Simulation summary

Nb2VRh (P4/mmm) was studied in r2SCAN, where its electrical resistivity at 300 K equals 45 μΩ·cm.
Ba2SrCa (F-43m) was studied in PBEsol (remark: doubtful), where its electrical resistivity at 300 K equals 95 μΩ·cm.
Within PBEsol, Hf2MoAl3 (R-3m) is found to have an electrical resistivity at 300 K of 49 μΩ·cm.
Within r2SCAN, SrScZn2Ga2 (P-3m1) is found to have an electrical resistivity at 300 K of 26 μΩ·cm.